harmonic transition-state theory on optB88-vdW//rev-vdW-DF2 run on CHCNH2* → CHCNH* + H* on θ-CuAl2(101) (Al/Cu-terminated) (remark: the same calculation in rev-vdW-DF2 missed its lab check on barriers; the surface itself rearranges) finished: log10 of the forward rate constant in s⁻¹ (200 °C) = -0.9, log10 of the forward rate constant in s⁻¹ (300 °C) = 1.4, log10 of the forward rate constant in s⁻¹ (400 °C) = 3.0, log10 of the backward rate constant in s⁻¹ (300 °C, per site at unit coverages) = 2.6, log10 of the reaction probability per collision from the gas (300 °C) = 0.0
harmonic transition-state theory on RPBE//rev-vdW-DF2 run on reaction Ta(NH3)Cp(CO)* → Ta(NH2)Cp(CO)* + H* on N-terminated ε-TaN(10-11) (remark: the barrier may be too low, as DFT didn't follow the whole path) finished: log10 of the forward rate constant in s⁻¹ (200 °C) = 3.5, log10 of the forward rate constant in s⁻¹ (300 °C) = 5.2, log10 of the forward rate constant in s⁻¹ (400 °C) = 6.3, log10 of the backward rate constant in s⁻¹ (300 °C, per site at unit coverages) = -11.7